| Compound | Method | Remark | Result |
|---|---|---|---|
| cubic NaF(100)/orthorhombic MgB4(101) | r2SCAN+rVV10 with HSE06 band edges | - | VBO (NaF relative to MgB4) -8.26 eV; CBO (NaF relative to MgB4) -0.0983 eV |
| Pnma GdGaO3(001) on Cc Cu2GeSe3(010) | r2SCAN+rVV10 with HSE06 band edges | 4f levels left out | VBO (GdGaO3 relative to Cu2GeSe3) -3.49 eV; CBO (GdGaO3 relative to Cu2GeSe3) 1.85 eV |
| cubic GaAs(111)B/rhombohedral GaGeTe(0001) | r2SCAN+rVV10 with HSE06 band edges | - | VBO (GaAs relative to GaGeTe) 0.608 eV; CBO (GaAs relative to GaGeTe) 1.11 eV |
| cubic LiCl(100)/cubic Mg2Ge(110), fit 2 | r2SCAN+rVV10 with HSE06 band edges | - | VBO (LiCl relative to Mg2Ge) -4.31 eV; CBO (LiCl relative to Mg2Ge) 3.16 eV |
| cubic Bi12GeO20(110)/cubic Bi12SiO20(110) | r2SCAN+rVV10 with HSE06 band edges | - | VBO (Bi12GeO20 relative to Bi12SiO20) -0.0212 eV; CBO (Bi12GeO20 relative to Bi12SiO20) -0.0201 eV |
| cubic KF(100)/monoclinic Sc2Si2O7(110) | r2SCAN+rVV10 with HSE06 band edges | - | VBO (KF relative to Sc2Si2O7) -2.01 eV; CBO (KF relative to Sc2Si2O7) 0.00309 eV |
| Fm-3m LiCl(100) on Fm-3m CsF(110), fit 2 | r2SCAN+rVV10 with HSE06 band edges | - | VBO (LiCl relative to CsF) -0.296 eV; CBO (LiCl relative to CsF) 0.252 eV |
| cubic YPtSb(110)/tetragonal CdZnTe2(100) [zincblende (110)] | r2SCAN+rVV10 with HSE06 band edges | - | VBO (YPtSb relative to CdZnTe2) 1.66 eV; CBO (YPtSb relative to CdZnTe2) 0.769 eV |
| cubic NaCl(100)/hexagonal Si3N4(10-10) | r2SCAN+rVV10 with HSE06 band edges | - | VBO (NaCl relative to Si3N4) -2.28 eV; CBO (NaCl relative to Si3N4) -1.38 eV |
| cubic ZnS(110)/cubic AlP(110) | r2SCAN+rVV10 with HSE06 band edges | - | VBO (ZnS relative to AlP) -0.637 eV; CBO (ZnS relative to AlP) 0.502 eV |
| tetragonal Ba4Sb2O(001)/orthorhombic GeSe(001) | r2SCAN+rVV10 with HSE06 band edges | - | VBO (Ba4Sb2O relative to GeSe) 0.506 eV; CBO (Ba4Sb2O relative to GeSe) 0.130 eV |
| orthorhombic CaSO4(100)/trigonal BiPO4(0001), fit 3 | r2SCAN+rVV10 with HSE06 band edges | - | VBO (CaSO4 relative to BiPO4) -0.189 eV; CBO (CaSO4 relative to BiPO4) 2.94 eV |
| Fd-3m ZnGa2O4(110) on F-43m BeS(110) | r2SCAN+rVV10 with HSE06 band edges | - | VBO (ZnGa2O4 relative to BeS) -1.85 eV; CBO (ZnGa2O4 relative to BeS) -1.51 eV |
| F-43m ZnS(110) on I41/a AgTcO4(001), fit 2 | r2SCAN+rVV10 with HSE06 band edges | - | VBO (ZnS relative to AgTcO4) 1.10 eV; CBO (ZnS relative to AgTcO4) 1.99 eV |
| C2/m Y2Si2O7(110) on Fdd2 PtF4(100) | r2SCAN+rVV10 with HSE06 band edges | - | VBO (Y2Si2O7 relative to PtF4) -0.0452 eV; CBO (Y2Si2O7 relative to PtF4) 3.27 eV |
| Fm-3m Li2S(110) on Pnma LaGaO3(100) | r2SCAN+rVV10 with HSE06 band edges | - | VBO (Li2S relative to LaGaO3) 1.87 eV; CBO (Li2S relative to LaGaO3) 0.691 eV |
| cubic Xe(111)/hexagonal CdSe(0001)A | r2SCAN+rVV10 with HSE06 band edges | - | VBO (Xe relative to CdSe) -2.41 eV; CBO (Xe relative to CdSe) 3.10 eV |
| tetragonal BiOBr(001)/tetragonal AuI(001) | r2SCAN+rVV10 with HSE06 band edges | - | VBO (BiOBr relative to AuI) -2.54 eV; CBO (BiOBr relative to AuI) -1.85 eV |
| P42/mnm TiO2(110) on P42/mnm MgF2(110) | r2SCAN+rVV10 with HSE06 band edges | - | VBO (TiO2 relative to MgF2) 2.92 eV; CBO (TiO2 relative to MgF2) -3.33 eV |
| tetragonal AgAlTe2(110)/tetragonal AgGaTe2(110) | r2SCAN+rVV10 with HSE06 band edges | - | VBO (AgAlTe2 relative to AgGaTe2) -0.284 eV; CBO (AgAlTe2 relative to AgGaTe2) 0.619 eV |
| cubic BeSe(110)/orthorhombic Si2N2O(110) | r2SCAN+rVV10 with HSE06 band edges | - | VBO (BeSe relative to Si2N2O) 1.39 eV; CBO (BeSe relative to Si2N2O) -1.92 eV |
| rhombohedral AlF3(10-11)/cubic CsHgF3(100), fit 2 | r2SCAN+rVV10 with HSE06 band edges | - | VBO (AlF3 relative to CsHgF3) -3.69 eV; CBO (AlF3 relative to CsHgF3) 4.72 eV |
| Pnma SrHfO3(001) on I-42d CuGaSe2(110) | r2SCAN+rVV10 with HSE06 band edges | - | VBO (SrHfO3 relative to CuGaSe2) -3.01 eV; CBO (SrHfO3 relative to CuGaSe2) 1.37 eV |
| cubic MgO(100)/cubic RuSe2(100) | r2SCAN+rVV10 with HSE06 band edges | - | VBO (MgO relative to RuSe2) -0.719 eV; CBO (MgO relative to RuSe2) 4.75 eV |
| rhombohedral MgTiO3(10-14)/cubic Lu2O3(110) | r2SCAN+rVV10 with HSE06 band edges | - | VBO (MgTiO3 relative to Lu2O3) -0.933 eV; CBO (MgTiO3 relative to Lu2O3) -1.38 eV |
| cubic ZnSe(110)/rhombohedral CsICl2(01-12) | r2SCAN+rVV10 with HSE06 band edges | - | VBO (ZnSe relative to CsICl2) 1.42 eV; CBO (ZnSe relative to CsICl2) 0.560 eV |
| cubic KBr(100)/orthorhombic SrZnO2(101) | r2SCAN+rVV10 with HSE06 band edges | - | VBO (KBr relative to SrZnO2) -1.05 eV; CBO (KBr relative to SrZnO2) 0.614 eV |
| P-3m1 MgBr2(0001) on Fm-3m BaS(100) | r2SCAN+rVV10 with HSE06 band edges | - | VBO (MgBr2 relative to BaS) -3.08 eV; CBO (MgBr2 relative to BaS) -0.683 eV |
| P63/mmc InSe(0001) on R-3m Ba3Nb2O8(0001) | r2SCAN+rVV10 with HSE06 band edges | - | VBO (InSe relative to Ba3Nb2O8) 0.247 eV; CBO (InSe relative to Ba3Nb2O8) -4.82 eV |
| Pmc21 InGaN2(100) [wurtzite (11-20)] on Cm InGa3N4(010) [wurtzite (11-20)] | r2SCAN+rVV10 with HSE06 band edges | - | VBO (InGaN2 relative to InGa3N4) 0.0867 eV; CBO (InGaN2 relative to InGa3N4) -0.506 eV |
| HfO2(110) (Pca21)/monoclinic HfS3(001) | r2SCAN+rVV10 with HSE06 band edges | - | VBO (HfO2 relative to HfS3) -0.0193 eV; CBO (HfO2 relative to HfS3) 4.08 eV |
| Fm-3m SrO(100) on P42/nmc ZrO2(001), fit 2 | r2SCAN+rVV10 with HSE06 band edges | - | VBO (SrO relative to ZrO2) 2.40 eV; CBO (SrO relative to ZrO2) 1.48 eV |